Calculated properties

crystal, space group, system, theory, result
Sn5TeS4, Pnma, -, HSE06 hybrid DFT, "computed smallest direct band-gap energy Eg,dir 1.36 eV"
Mg2Cu3Zn, P63/mmc, -, r2SCAN meta-GGA, "line resistivity at 8 nm linewidth and 300 K (square cross-section, r2SCAN with any spin-orbit coupling correction) 15.1 micro-ohm cm; Drude relaxation time at 300 K (r2SCAN, with any spin-orbit correction) 16.4 fs; ρph(77 K) from Ziman's formula (r2SCAN, with any SOC correction) 1.24 micro-ohm cm; ħω_p (r2SCAN, incl. any SOC correction) 5.96 eV; phonon-limited TCR at 300 K (r2SCAN, including any SOC correction) 0.366 % per K; r2SCAN electrical resistivity anisotropy ratio (max/min, including any SOC correction) 1.96"
orthorhombic AIS, -, -, r2SCAN+rVV10, magnetic moment 0.00 μ_B/atom
Sr7LaTa6V2O24, R3, -, r2SCAN meta-GGA, E_form -3.19 eV per atom
Pb2BiAsF4, P3m1, -, HSE06 with spin-orbit coupling, "uniaxial spin fraction at the CB edge (HSE06) 50 %; conduction-band-edge spin splitting calculated with HSE06 141 meV; HSE06+SOC band gap 0.99 eV; uniaxial share of the spin texture around the valence band maximum, calculated with HSE06 50 %; VBM spin splitting (HSE06) 51 meV; linear spin-splitting coefficient at the valence band maximum (HSE06) 0.82 eV Å"
Al6Sb4Te3, Imm2, temperature: 300, r2SCAN+rVV10, lattice thermal conductivity κL in the c direction at 300 K from the phonon BTE with the r2SCAN functional 2.19 W/mK
ScTh4O4S5, I4/mmm, -, r2SCAN meta-GGA, lowest plasma energy Ep over electric-field directions 0.66 eV; ratio of the second-largest to the largest principal plasma energy 1; solar-weighted absorptance of a planar surface 78 %; −Re(ε)/Im(ε) at a wavelength of 1064 nm 0.00; reflectance R at λ = 1064 nm 7 %; variation of reflectance R with polarisation at 1064 nm 11 points
Rb2SnCl2F2, Pnma, -, r2SCAN meta-GGA, electronic contribution to the dielectric constant from r2SCAN 2.74